Simulation summary

[rev-vdW-DF2] atomic P adsorbed on Si-terminated hexagonal MoSi2(10-11): net charge of the adsorbed species by Bader analysis = -0.86 e, ΔΦ (after minus before adsorption) at one adsorbate per 1.07 nm² = -0.01 eV, wavenumber of the stiffest harmonic adsorbate mode = 295 1/cm
[PBEsol at r2SCAN's lattice] monoclinic hafnium(IV) oxide, defect pair of Ba substituting for Hf and N substituting for O, defect charge +2, O site with CN = 3, C1 point symmetry: mean separation of the defect's nitrogen atom from 2 neighbouring oxygen atoms = 1.361 Å
[DD-r2SCAN] Cu2O (Pn-3m), Mg on Cu's site, in its lowest form at each charge (remark: not checked against measurements): V_rel (q = 0) = -9.9 Å3
[transition-state theory on HSE06-D3(BJ)//r2SCAN+rVV10] Si(100)-(2×1), with one Cl on each dimer atom, etch step (*Ge)(*Si)(*SiCl)SiCl → the surface without it + SiCl2(g) (SiCl2 leaving, with its neighbour's Cl; Ge in place of one of the site's Si neighbours), 1.18 nm² cell (remark: r2SCAN+rVV10 missed its lab check on barriers; for the first to leave a perfect terrace; the products lie above the transition state): log10(k/s⁻¹) for barrier crossing at 25 °C = -67.8, log10(k/s⁻¹) for barrier crossing at 250 °C = -32.3, log10(k/s⁻¹) for barrier crossing at 600 °C = -13.4
[rev-vdW-DF2] clean Ta(110) single-crystal surface, ordered monolayer of the thiol C2H6S (R-SH → RS* + ½ H2, R = ethyl), 2-molecule cell, 3.72 molecules/nm² (remark: not checked against measurements): reaction energy per molecule relative to the uncoated surface and gas-phase molecules (negative = favorable) = -2.96 eV, area-normalised energy of reaction between the uncoated substrate and the vapour (negative when exothermic) = -11.0 eV/nm², surface work function prior to functionalisation = 5.00 eV
[ωB97X-D3(BJ)] gaseous In(NH2)3⁺, doublet, cation of: triamidoindium: ZPVE = 2.007 eV
[r2SCAN] a-InGaZnO (In:Ga:Zn = 4:1:1), interstitial H (charge -1) (remark: not checked against measurements; a learned potential made the glass; without the cell's charged background, about 0.2 eV higher per unit of positive charge; with the core hole its sign may differ; some sites aren't minima in HSE06; some sites include a lasting rearrangement of the glass; most sites probably have a lower form): initial-state O 1s binding energy shift (averaged over O atoms within 4 Å of the defect, relative to the same atoms in the defect-free structure, mean of 16 sites) = -0.08 eV, initial-state O 1s core-level shift (CLS) in binding energy, averaged over O within a 4 Å radius of the defect versus the same atoms in the pristine host, lowest among 16 defect sites = -0.22 eV, initial-state O 1s binding energy shift (averaged over O atoms within 4 Å of the defect, relative to the same atoms in the defect-free structure, maximum of 16 sites) = 0.30 eV
[rev-vdW-DF2] Ru(C6H6)(ads) on Ru(10-11) (remark: this method missed its lab check): formation energy, ΔE_form, using solid Ru, CH4 gas and H2 gas as references = 4.91 eV
[HSE06] m-zirconium(IV) oxide, defect pair of C substituting for O and H in an interstitial position, charge 0, spin 1/2, on the O site with 3 Zr at a mean 2.09 Å, about C1 symmetry, nucleus: O with 4 Zr at 2.16 to 2.27 Å, 2.88 Å from the atom with the most spin (remark: this charge is never the stable one): ¹⁷O principal hyperfine coupling constant (smallest in magnitude) = -7.70 MHz, ¹⁷O principal hyperfine coupling constant (middle by magnitude) = -7.71 MHz, oxygen-17 hyperfine interaction tensor eigenvalue farthest from zero = -20.4 MHz, core contribution to the ¹⁷O Fermi contact term = 3.21 MHz
[optB88-vdW//rev-vdW-DF2] loss of one O atom from adsorbed CH2CHCH2O to the Rh(111) surface, leaving CH2CHCH2* and O* (remark: not checked against measurements): energy change of the surface reaction, each species adsorbed on its own = -0.72 eV
[RPBE//r2SCAN+rVV10] O adsorbed on clean RuAl(110), coverage 8.0 nm⁻², reaction H2O(g) → O(surface) + H2(g), cell area 1.00 nm² (remark: r2SCAN+rVV10 missed its lab check; a rebuilt layer, which a real surface needn't reach; r2SCAN+rVV10's magnetism here may be an artefact): mean ΔE_rxn from zero up to this coverage = -0.77 eV
[LC-ωPBE-D3(BJ)/SMD//B3LYP-D4] Si(SiH3)3-Br + H2O (aqueous Si-Br cleavage assisted by NH3, cluster model of halogen-etched Si), extra explicit waters: 3, etchant: 1 M, mechanism: associative, path: alternative to the lowest found (remark: this method missed its lab check; rough, as a constrained structure stands in for a saddle): Gibbs free energy barrier at 25 °C (largest rise from the reactants or any preceding minimum) = 31.4 kJ/mol
[RPBE] columbium (Nb) (#229), exchange of a solute W atom with a neighboring Nb vacancy, d = 2.86 Å, Δ(x, y, z) = (0.5, 0.5, 0.5) in fractional coordinates (remark: not checked against measurements): migration energy Em = 1.06 eV
[ωB97X-D3(BJ)] gaseous HfI(NMe2)2⁺, singlet, cation of: bis(dimethylamido)iodohafnium: internuclear separation R(Hf–I) = 2.643 Å, shortest centre–ligand Hf–N bond distance = 1.950 Å, longest centre–ligand distance r_max(Hf–N) = 1.963 Å, smallest I–Hf–N valence angle = 111 deg, max. bond angle I-Hf-N = 114 deg, θ_N-Hf-N = 111 deg
[LAK on r2SCAN geometries] amorphous InGaZnO4, O atom (bonded to 2 In and 1 Ga; 3.09 Å from the defect) at an O vacancy holding one H (charge +1; as H on metal; the missing O was bonded to 3 In and 1 Zn; nearest metals Zn at 1.8 Å, In at 2.2 Å, In at 2.3 Å, In at 2.5 Å and Zn at 3.0 Å) (remark: such values missed their lab check; a learned potential made the glass): electric quadrupole coupling constant C_Q of the O-17 nucleus = 4.20 MHz
[PBEsol (partly with r2SCAN force constants) + T-matrix and Boltzmann transport] AlSb (F-43m), vacancy on Sb's site, charge +3, no free-carrier scattering (remark: the same calculation in r2SCAN missed its lab check on dopants that give free carriers; the defect's scattering is probably a little low; a lower structure may have been missed; this charge state may not be the stable one): defect density threshold for 10% suppression of κph at T = 300 K = 1.9e+18 cm⁻³, defect density threshold for 50% suppression of κph at T = 300 K = 2.5e+19 cm⁻³
[PBEsol (partly with r2SCAN force constants) + T-matrix and Boltzmann transport] wurtzite zinc monoxide, Cd substituting for Zn, neutral, defect concentration 1 × 10²⁰ cm⁻³ (remark: the same calculation in r2SCAN missed its lab check): mode-averaged phonon-defect scattering rate at 1.5 THz with only the interatomic force constants (IFCs) perturbed = 1.4 ns⁻¹, mode-averaged phonon-defect scattering rate at 2 THz with only the interatomic force constants (IFCs) perturbed = 8.0 ns⁻¹, mode-averaged phonon-defect scattering rate at 3 THz with only the interatomic force constants (IFCs) perturbed = 25 ns⁻¹, mode-averaged phonon-defect scattering rate at 4 THz with only the interatomic force constants (IFCs) perturbed = 14 ns⁻¹
[LAK on r2SCAN geometries] amorphous In-Ga-Zn oxide (In:Ga:Zn = 2:3:1), O atom (neighbours Ga at 1.82 Å (which has 3 O), In at 2.10 Å (6 O), In at 2.28 Å (5 O); 3.13 Å from the defect) at an O vacancy (charge +1; the missing O was bonded to 2 In and 1 Ga; nearest metals Ga at 1.6 Å, In at 2.5 Å, In at 2.6 Å, Zn at 2.9 Å and Ga at 2.9 Å) (remark: a learned potential made the glass; this form is never the stable one in HSE06): atomic s spin population ρs in the PAW sphere = 0.007 electrons, p contribution to the atom's net spin in its projector augmented-wave (PAW) sphere = 0.070 electrons
[r2SCAN+rVV10] tetragonal (P42/nmc) HfO2 with Gd on 12.5% of the cation sites and Nb on 12.5% of the cation sites, stress-free, one quasi-random Hf24Gd4Nb4O64 cell (remark: the tetragonal cell is distorted, and is tetragonal only on average): volumetric mass density = 9.698 g/cm³, ω_eff of the polar phonons = 221 1/cm
[PBE0-D3(BJ)] gas-phase reaction Sn(NEtMe)4 → Sn(NHMe)(NEtMe)3 + C2H4: magnitude of the imaginary frequency at the transition state = 1053 1/cm, C-H distance of the breaking bond at the TS = 1.707 Å, N-C distance of the breaking bond at the TS = 1.547 Å, N···H separation in the TS structure for the nascent bond = 1.149 Å
[a mean-field microkinetic model on r2SCAN+rVV10//rev-vdW-DF2 (worse than guessing on published processes)] NiSi thermal ALD recipe (first pulse: Ni(acac)2, second pulse: SiH4, substrate: Ni/Si-terminated NiSi(111)), doses: 10 Pa for 2 s then 100 Pa for 10 s, with 5 s purges, acac: acetylacetonate (remark: this model missed its lab check; growth from the precursor alone may be false; the model has no sink for the precursor's carbon, so any that stays limits growth; saturation is unsure, as dense layers rebuild the surface; no growth of NiSi, with solid SiO2 favoured; that may be false, as this functional puts deposition too far uphill): net Ni loading per cycle at T = 100 °C = 0.00 atoms/nm², net Si loading per cycle at T = 100 °C = 0.00 atoms/nm², net Ni loading per cycle at T = 200 °C = 0.00 atoms/nm², net Si loading per cycle at T = 200 °C = 0.00 atoms/nm²
[ωB97M-V//ωB97X-D3(BJ)] the gas-phase dissociation Ga(vinyl)3⁻ → Ga(vinyl)2 + C2H3⁻ (remark: not checked against measurements): dissociation energy (T = 0 K) = 3.16 eV
[ωB97M-V//ωB97X-D3(BJ)] gas-phase dissociation LaH(vinyl)2 → LaH(vinyl) + C2H3 (remark: not checked against measurements): dissociation energy at 0 K = 3.49 eV
[ωB97X-D3(BJ)] the product complex of the gas-phase ligand exchange TaCl5 + AlH3 → TaHCl4 + AlH2Cl, singlet: aluminum–chlorine distance for the bond that the reaction forms = 2.10 Å, Mayer bond order (MBO) of the Al–Cl bond created during the reaction = 1.18